[r2SCAN+rVV10] InSbSe in Cm, monoclinic, at 300 K: a-axis κph within one 100 nm crystallite = 0.57 W/(m·K), grain-interior phonon thermal conductivity parallel to b at 100 nm grain size = 4.3 W/(m·K), κL along c in a single 100 nm grain = 1.2 W/(m·K)